Simulation summary

crystal	case	theory	remark	lower bound on log10 of the TiN(100):SiO2 uptake-rate ratio at 350 °C	upper limit of log10 of the uptake rate on TiN(100) over that on SiO2 at 350 °C
uncovered TiN(100) compared with amorphous SiO2 having an OH density of 4.1 nm⁻²	initial uptake of (2,4-dimethylpentadienyl)(ethylcyclopentadienyl)ruthenium after the inhibitor bis(dimethylamino)dimethylsilane (100 Pa; a full layer wherever it stays), precursor at 10 Pa	transition-state theory on r²SCAN+rVV10 (no better than guessing on published processes)	this method missed its lab check on sticking probabilities; first steps on ideal surfaces, not a film's selectivity; one patch of a glass that a learned potential made; the limits are for a further step that takes 1 s or no time; the slab has a lower form; this approach missed its lab check on selectivity; uptake on SiO2 is rough; uptake on TiN(100) may be too low	4.0	7.8